Computed values

HSE06 gives a pair made of Fe on the Ga site and Cd on the Ga site in hexagonal GaN (charge 0, spin 2, about C1 symmetry, nucleus: Ga with 4 N at 1.93 to 1.99 Å, 3.17 Å from the atom with the most spin) (remark: the isotropic part lacks core polarization) an isotropic ⁶⁹Ga hyperfine coupling a of 12.4 MHz and an axial ⁶⁹Ga hyperfine coupling b (A∥ = a + 2b) of 0.39 MHz. PBEsol on HSE06 geometries gives a pair made of a H interstitial defect and Be on the Ga site in β-Ga2O3 (charge +1, spin 1/2, on the Ga site with 4 O at a mean 1.84 Å, about C1 symmetry, nucleus: Ga with 6 O at 1.91 to 2.11 Å, 2.11 Å from the atom with the most spin) (remark: the isotropic part lacks core polarization) an isotropic ⁶⁹Ga hyperfine coupling a of -34.9 MHz and an axial ⁶⁹Ga hyperfine coupling b (A∥ = a + 2b) of -0.49 MHz.